DFT results

| formula | space group | case | functional | average distance d_avg from Se to the 6 nearest atoms [Å] |
|---|---|---|---|---|
| Pb3S2Se2Sn | Pmm2 | superlattice, 2/2 stacking | DFT-r2SCAN | 3.051 |